With r2SCAN ΔSCF on r2SCAN+rVV10 geometries, we obtain for a surface In atom (bonded to 5 O, and to N of the adsorbate; 1.1 Å below the adsorbate-free surface's top heavy atom) beside the adsorbed product of the step O-Sn(NMe2)3* + H2O → O-Sn(NMe2)2(OH)* + HNMe2 (earlier: Sn(NMe2)4 binds at O-H and loses NMe2 as HNMe2) on hydroxylated (111)-oriented slab of bixbyite In<sub>2</sub>O<sub>3</sub> with 3.4 bridged OH groups per nm² (θ = 0.56 nm⁻²) (remark: its lab check passed, but had no case like this; the product may have lower forms) an In 3d5/2 chemical shift referenced to the substrate's own In 3d5/2 line of 0.09 eV, a ΔBE_initial(In 3d5/2) vs. substrate peak of 0.08 eV and an In 3d5/2 XPS shift due to final-state effects, measured from the substrate's own peak of 0.01 eV.